α-cristobalite SiO₂(101) slab with single (Q3) silanols at a coverage of 4.9 nm⁻², surface O atom (bonded to H and Si, and to Hf of the adsorbate; donating an H bond to O; 0.1 Å below the adsorbate-free surface's top heavy atom) beside the adsorbed product of the step O-HfCl3* + H2O2 → O-HfCl2(OOH)* + HCl (earlier: HfCl4 binds at O-H and loses Cl as HCl), at a coverage of 0.61/nm² by r²SCAN on r²SCAN+rVV10 geometries (remark: the product may have lower forms) → Bader charge of O (ground state) -1.47 e, Bader charge of O (with the core hole, counting its charge) -1.04 e
amorphous Al₂O₃ surface at a coverage of 7.2 F atoms per nm², O atom (bonded to C, and to Al of the surface) of intact adsorbed acetic acid, at a coverage of 0.90/nm² by r²SCAN on r²SCAN+rVV10 geometries (remark: one small patch, and a learned potential made the glass; the surface is metastable, as it has a lower form) → Bader charge of O (ground state) -1.32 e, Bader charge of O (with the core hole, counting its charge) -0.75 e, adsorbate's gain of Bader electrons with the core hole (which overstates the charge transfer) 0.10
pristine (1̄11) facet of m-HfO₂, O atom (bonded to C, and to Hf of the surface) of intact adsorbed hexafluoroacetylacetone (enol), at a coverage of 0.76/nm² by r²SCAN on r²SCAN+rVV10 geometries (remark: at best metastable, as a reacted form is lower) → Bader charge of O (ground state) -1.26 e, Bader charge of O (with the core hole, counting its charge) -0.74 e, adsorbate's gain of Bader electrons with the core hole (which overstates the charge transfer) 0.21